Formula & Symmetry & System & Method & Computed band gap [eV] \\
\hline
Pb2GeTe3 & C2/m & - & r2SCAN0 & 1.54 \\
Y4Ni6TlInGe8 & I-42m & - & HSE12 & 0.00 \\
(110)-oriented SrAuAg surface & Pnma & 7.9 Å slab & SG4 & 0.00 \\
(11-20)-oriented Ca2LuSbO6 surface & R-3 & 11.4 Å slab & DFT-HSE06 & 3.97 \\
(101)-oriented AgTaO3 surface & P4/mbm & 9.6 Å slab & DFT-HSE06 & 3.55 \\
(010)-oriented Ca2MgPAs surface & Cmc21 & 7.9 Å slab & DFT-HSE06 & 1.62 \\
Pb2SnSTeSe & Cm & - & HSE03 & 0.31 \\
Ti10SiGe & C2/m & - & r2SCAN+D3(BJ)-ATM+SOC & 0.00 \\
HfZr2N & R-3m & (11-20) surface, 9.6 Å film & DFT (LDA) & 0.00 \\
BiTe2 & C2/m & nanosheet, 1 layer thick & HSE06+D3(BJ) & 1.21 \\
Ta2Nb2Se3S3 & Pm & - & HISS+SOC & 0.00 \\
(11-20)-oriented SrAuAg2 surface & R3m & 9.3 Å slab & DFT (LDA) & 0.00 \\
(110)-oriented Ta5Mo4 surface & I4/mmm & 6.8 Å slab & DFT (LDA) & 0.00 \\
(001)-oriented Ga2Al surface & P4/mmm & 18.4 Å slab & PBEsol+SOC & 0.00 \\
Pt2Se3Te & Pm & nanosheet, 1 layer thick & DFT (LDA) & 0.93 \\
(010)-oriented La3Al3Si surface & Imm2 & 11.0 Å slab & r2SCAN+SOC & 0.00 \\